Simulation summary

[PBE+D3(BJ)] orthorhombic InGaAlSb3 (space group Imm2), in-plane biaxial strain of +2%, (100)-oriented, i.e. {100} in the tetragonal setting: calculated energy separation between the highest filled and lowest empty states = 0.026 eV
[r2SCAN] tetragonal ordered InP0.5As0.5 (space group P-4m2), Sn-for-As substitution, 25% Sn substitution: calculated energy separation between the highest filled and lowest empty states = 0.000 eV
[revTPSS] SnPbSi2Ge4 (space group I-4): calculated energy separation between the highest filled and lowest empty states = 0.000 eV
[PBE] rhombohedral In4P2AsSb (space group R3m), Sn-for-In substitution (next to 3 P and 1 Sb), 6.25% Sn substitution: calculated energy separation between the highest filled and lowest empty states = 0.000 eV
[r2SCAN] InSbTe3, neutral Te vacancy (next to 2 In and 1 Sb) in a sheet, 20-atom cell: calculated energy separation between the highest filled and lowest empty states = 0.000 eV
[PBE] orthorhombic ordered Si0.5Ge0.5 (space group Imm2), neutral Ge monovacancy (site 2 of 5), supercell of 30 atoms: calculated energy separation between the highest filled and lowest empty states = 0.000 eV
[r2SCAN] orthorhombic ordered Ta0.5Nb0.5P (space group Imm2), Ge-for-P substitution (site 3 of 6), 16.7% Ge substitution: calculated energy separation between the highest filled and lowest empty states = 0.000 eV
[PBE] monoclinic InGaPSb (space group Pm), Pb-for-In substitution (site 1 of 2), 1-in-8 replacement: calculated energy separation between the highest filled and lowest empty states = 0.000 eV
[GFN1-xTB (tight binding)] monoclinic ordered Ge0.75Si0.25 (space group C2/m), biaxially strained by +1% in the (11-20) plane: calculated energy separation between the highest filled and lowest empty states = 0.000 eV
[HSE06+D3(BJ)] hexagonal InGaSeTe (space group P-6m2), Bi-for-Se substitution, 25% Bi substitution: calculated energy separation between the highest filled and lowest empty states = 0.000 eV
[PBEsol] tetragonal ordered Ge0.9Si0.1 (space group I-4m2), Al-for-Ge substitution (site 2 of 5), 1-in-27 replacement: calculated energy separation between the highest filled and lowest empty states = 0.000 eV
[optB88-vdW] monoclinic PdSeS (space group P21/c), neutral interstitial H, supercell of 24 atoms: calculated energy separation between the highest filled and lowest empty states = 0.000 eV
[PBEsol] monoclinic In3Ga2P3As2 (space group Cm), Cd-for-In substitution (site 2 of 3), 1-in-9 replacement: calculated energy separation between the highest filled and lowest empty states = 0.000 eV
[LDA] In4P3As (space group P1): calculated energy separation between the highest filled and lowest empty states = 0.130 eV
[PBE+D3(BJ)] trigonal Al4TeSe2S (space group P3m1), Sn-for-Al substitution (site 4 of 4), +0.75% biaxial strain in the (0001) plane (indexed on the ordered cell), 25% Sn doping: calculated energy separation between the highest filled and lowest empty states = 0.000 eV
[PBE] Ge5HfN8 (space group I-4), Sb substituting for Ge (site 2 of 2), 1 in 10: calculated energy separation between the highest filled and lowest empty states = 0.000 eV